* CsCu2VSe4 in Ama2: r²SCAN atomic volume 26.9 A^3/atom
* CuAgSrSiSe<sub>4</sub> in I-4: HSE06+D3 atomic volume 22.6 A^3/atom
* Ca6SnO8 in Fm-3m: r2SCANh atomic volume 14.3 A^3/atom
* In18RuMoReO36 in P3: HSEsol atomic volume 11.9 A^3/atom